Computed values

compound  symmetry  system  functional  density of states within about 0.2 eV of the Fermi energy [states/eV per atom]
Ti6C5O  C2/m  (010) surface, 13.6 Å film  PBEsol  0.392